Calculated properties

- triclinic In5AlSbAs5 in P1, no. 1: WC (remark: doubtful: it includes the strain energy of another functional's geometry) ΔE_mix vs. Cm In6SbAs5 and Cm Al6SbAs5 4.345 meV per atom